First-principles data

- Bi3Cs3S3Te2Se in Cm: r²SCAN+rVV10 (remark: doubtful: it includes the strain energy of another functional's geometry) energy of mixing from CsBiSTe and CsBiSSe in the R3m structure 7.308 meV/atom
- Bi3Cs3S3TeSe2 in Cm: r²SCAN+rVV10 (remark: doubtful: it includes the strain energy of another functional's geometry) energy of mixing from CsBiSTe and CsBiSSe in the R3m structure 8.271 meV/atom